Calculated properties

According to r2SCAN+D3(BJ), orthorhombic Mo3 S8 Ta1 [Imm2, No. 44] ((010) biaxial strain, ε = +4.5%) has an electronic density of states near the Fermi level (within about 0.4 eV) of 0.240 states/eV per atom, a strain-induced change in total energy of 58.88 meV/atom and an average in-plane stress (tensile positive) of 10.93 GPa.
At the rSCAN level, monoclinic Al1 Nb2 O8 Sc1 [Cm, No. 8] (constrained to the LuAlNb<sub>2</sub>O<sub>8</sub> lattice) (remark: doubtful) shows a harmonic average of the effective mass of holes over crystal directions of 5.024 m_e.
According to HSE06, a 2D sheet of stannic selenide (SnSe<sub>2</sub>) (under an in-plane biaxial strain of -1.5%) has a calculated minimum direct band gap of 1.864 eV.
At the GFN1-xTB (tight binding) level, rhombohedral C3 Ge2 [R-3m, No. 166] shows an atomic volume of 11.4 Å³ per atom.